{"formula": "interstitial oxygen just below the aluminum-terminated (110) surface of Al3Ta", "case": "1.4 O atoms/nm², lowest-energy site 2.15–5 Å below the surface", "xc": "rev-vdW-DF2", "Δz of O from the topmost clean-surface atoms (positive outward) [Å]": -3.83, "O–Al nearest-neighbour distance [Å]": 1.95, "O–Ta nearest-neighbour distance [Å]": 2.11, "Bader net atomic charge Q(O) [e]": -1.84}